- charge-compensated Al-doped tetragonal Hf₀.₂₅Zr₀.₇₅O₂ (P42/nmc) with Al on 6.25% of cation sites and vacancies on 1.56% of O sites, 0 GPa, Zr₂₃Hf₇Al₂O₆₃ quasirandom supercell, single configuration: r2SCAN+rVV10 average Bader charge of Al 2.58 e, average Bader charge of Zr 2.69 e, average Bader charge of Hf 2.73 e, average Bader charge of O -1.37 e
- antipolar Pbca-HfO₂ with 6.25% of the host cations replaced by aluminum and 3.12% by molybdenum, 0 GPa, Hf₂₉Al₂MoO₆₄ quasirandom supercell, single configuration: r2SCAN+rVV10 average Bader charge of Al 2.60 e, average Bader charge of Hf 2.73 e, average Bader charge of Mo 2.85 e, average Bader charge of O -1.36 e